Computed values

[HSE06] ferroelectric orthorhombic HfO2, scandium–fluorine complex (Sc_Hf–F_O), charge -1, spin 1/2, on the O site with 3 Hf at a mean 2.10 Å, about C1 symmetry, nucleus: Hf with 7 O at 2.05 to 2.23 Å, 3.41 Å from the atom with the most spin (remark: this charge is never the stable one; the electron may be partly the host's own): N↑ − N↓ in the atom's Voronoi cell = 0.019 electrons, spin-up minus spin-down s occupation in the atom's PAW sphere = 0.001 electrons, d contribution to the site's PAW-sphere spin magnetisation = 0.018 electrons
[DD-PBE0 on HSE06 geometries] diamond cubic Si in Fd-3m, cobalt–gallium complex (Co_i–Ga_Si), charge 0, spin 1, about C3v symmetry, nucleus: Co with 1 Ga at 2.43 Å and 9 Si at 2.45 to 2.76 Å, part of the defect and with the most spin: N↑ − N↓ in the atom's Voronoi cell = 1.594 electrons
[PBEsol on HSE06 geometries] A-La2O3, hydrogen–nitrogen complex (H_i–N_O), charge +1, spin 1/2, on the O site with 6 La at a mean 2.73 Å, about C1 symmetry, nucleus: La with 6 O at 2.31 to 2.79 Å and 1 N at 2.80 Å, 2.8 Å from the atom with the most spin (remark: this charge is never the stable one; another electronic state than HSE06's): N↑ − N↓ in the atom's Voronoi cell = 0.002 electrons
[HSE06] 4H-SiC, boron–arsenic complex (B_C–As_Si), 4H polytype, charge +1, spin 1/2, on the quasi-cubic site of C and the quasi-cubic site of Si, about C1 symmetry, nucleus: Si with 3 C at 1.87 to 1.90 Å and 1 B at 2.00 Å, 2.0 Å from the atom with the most spin (remark: probably depends on the cell's size): N↑ − N↓ in the atom's Voronoi cell = 0.071 electrons, spin-up minus spin-down s occupation in the atom's PAW sphere = 0.001 electrons, N_p↑ − N_p↓ in the atom's PAW sphere = 0.041 electrons, d contribution to the site's PAW-sphere spin magnetisation = 0.013 electrons
[PBEsol on HSE06 geometries] 2H-AlN, hydrogen–zirconium complex (H_i–Zr_Al), charge -1, spin 1/2, about Cs symmetry, nucleus: Al with 4 N at 1.83 to 1.91 Å, 5.31 Å from the atom with the most spin: N↑ − N↓ in the atom's Voronoi cell = 0.007 electrons
[r²SCAN on HSE06 geometries] ordered Hf0.5Zr0.5O2 in Pc, tungsten–lanthanum complex (W_Hf–La_Hf), polar orthorhombic phase, Hf and Zr in alternate (001) planes, charge -1, spin 1, about C1 symmetry, nucleus: O with 1 W at 2.07 Å, 1 Hf at 2.14 Å and 1 Zr at 2.15 Å, 2.07 Å from the atom with the most spin: N↑ − N↓ in the atom's Voronoi cell = 0.066 electrons
[r²SCAN on HSE06 geometries] monoclinic ZrO2 in P21/c, F on O's site next to F on O's site, charge +1, spin 1/2, on the O site with 3 Zr at a mean 2.09 Å and the O site with 3 Zr at a mean 2.09 Å, about C1 symmetry, nucleus: Zr with 7 O at 2.07 to 2.30 Å, 3.33 Å from the atom with the most spin: N↑ − N↓ in the atom's Voronoi cell = 0.049 electrons
[HSE06] beta-Ga2O3 in C2/m, Au on Ga's site, charge +1, spin 1/2, on the Ga site with 6 O at a mean 2.00 Å, about C1 symmetry, nucleus: Au with 6 O at 1.99 to 2.25 Å, part of the defect and with the most spin: N↑ − N↓ in the atom's Voronoi cell = 0.392 electrons, spin-up minus spin-down s occupation in the atom's PAW sphere = -0.003 electrons, N_p↑ − N_p↓ in the atom's PAW sphere = -0.011 electrons, d contribution to the site's PAW-sphere spin magnetisation = 0.395 electrons